Within DFT (r2SCAN), Y2InN3 (P-3m1) (at 15 GPa) is found to have a lowest zone-center optical phonon frequency (negative if imaginary) of 118.8 cm⁻¹ and a one-third of the trace of the high-frequency dielectric tensor of 7.818.
Within DFT-PBEsol, Cd3ZnSe4 (P-43m) is found to have a volume of 26.6 Å3/atom.
Nb3WO8 (P2/m) (uniaxial strain ε = -3% along [010]) was studied in DFT-PBEsol, where its first-shell O bond distance (max.) equals 2.068 Å and its average transverse strain equals 0.787 %.
Within vdW-DF-cx, HfSnC2O8 (I-4m2) (1.5 GPa) is found to have a volume of 9.4 Å3/atom.